{"compound": "a-In-Ga-O (cation ratio In:Ga = 1:5)", "system": "O atom (bonded to 3 Ga; 3.85 Å from the defect) at interstitial H (charge +1; as a hydroxyl; nearest metals Ga at 2.5 Å, In at 2.6 Å, Ga at 2.6 Å, Ga at 2.7 Å and In at 2.8 Å)", "method": "r2SCAN", "remark": "such values missed their lab check; a learned potential made the glass", "quadrupole coupling C_Q of ¹⁷O [MHz]": 5.90, "field-gradient asymmetry η": 0.15}